DFT results

InGaZnO4 in the amorphous state, O atom (bonded to 4 In; 3.07 Å from the defect) at an O vacancy (charge 0; the missing O was bonded to 1 In, 1 Ga and 2 Zn; nearest metals In at 1.7 Å, Ga at 1.7 Å, Zn at 2.4 Å, Zn at 2.8 Å and In at 3.6 Å) by r2SCAN (remark: such values missed their lab check; a learned potential made the glass) -> oxygen-17 quadrupolar coupling C_Q -2.29 MHz, EFG tensor asymmetry 0.68